First-principles data

DFT-r2SCAN run on Ni₂V₂Si₃Ge (space group P4mm, no. 99) finished: mass per unit volume = 6.421 g cm⁻³, mean NN distance = 2.518 angstrom, cell parameter a = 2.624 angstrom, unit-cell edge length c = 14.13 angstrom, mean V-site bond distance (CN = 14) = 2.773 angstrom